First-principles data

surface reaction SiBr$_{3}$_ads → SiBr$_{2}$_ads + Br_ads on C54-type TiSi$_{2}$(131) terminated by both Si and Ti atoms (axis convention a < b < c) / rev-vdW-DF2 (remark: a reactant or product has no intact minimum; further bonds break past the saddle) / Br–Si distance in the transition state, breaking bond: 3.60 Å / magnitude of the TS imaginary frequency with the slab atoms held fixed: 43 1/cm / net atomic Bader charges summed over the adsorbate in the transition state: -0.97 e / zero-point energy correction to the forward activation energy: -0.01 eV
bond scission in SiBr$_{2}$I* yielding SiBrI* + Br* on hexagonal MoSi$_{2}$(10-11) terminated by Si atoms / rev-vdW-DF2 (remark: the surface itself rearranges) / Br–Si distance in the transition state, breaking bond: 2.89 Å / magnitude of the TS imaginary frequency with the slab atoms held fixed: 109 1/cm / net atomic Bader charges summed over the adsorbate in the transition state: -0.54 e / zero-point energy correction to the forward activation energy: -0.02 eV